DFT results

Crystal & Case & Theory & Remark & Result \\
\hline
reaction NH$_{3}$* → NH$_{2}$* + H* on Ru(10$\bar{1}$5) precovered with 0.6 p-cymene per nm² & 1.69 nm² cell, cymene: p-cymene & r2SCAN+rVV10//rev-vdW-DF2 & the same calculation in rev-vdW-DF2 missed its lab check on clean surfaces' barriers; the barrier may be too high, as the path starts above the reactants' lowest state; the search may have missed a lower arrangement of the layer; any barrier to entering the layer is left out & E$_{TS}$ − E(gas-phase reactant) -0.42 eV \\
reaction Rh(CH2CHCHCH2)(Cp)* → Rh(CH2CHCHCH)(Cp)* + H* on Rh(111) precovered with 5.7 NH per nm² & 1.57 nm² cell & r2SCAN+rVV10//rev-vdW-DF2 & the same calculation in rev-vdW-DF2 missed its lab check on clean surfaces' barriers; the slab's lower magnetic state isn't used & E$_{TS}$ − E(gas-phase reactant) -0.63 eV \\
reaction HI* → H* + I* on Ir(111) precovered with 2.5 Me-amd per nm² & 1.61 nm² cell, Me-amd: N,N'-dimethylacetamidinate & optB88-vdW//rev-vdW-DF2 & the same calculation in rev-vdW-DF2 missed its lab check on clean surfaces' barriers; any barrier to entering the layer is left out; the saddle is mainly another motion than the bond's breaking & E$_{TS}$ − E(gas-phase reactant) -0.48 eV \\
reaction Mo(CH2CHCH2)Cp(CO)2* → Mo(CH2CHCH)Cp(CO)2* + H* on Mo(110) precovered with 11.4 O per nm² & 1.75 nm² cell & RPBE//rev-vdW-DF2 & the layer has a lower arrangement that the search missed; the layer rearranges into a higher form than its reference, and a lower one may exist & E$_{TS}$ − E(gas-phase reactant) 2.18 eV; E$_{TS}$(covered) − E$_{TS}$(clean), both relative to the gas phase 3.65 eV \\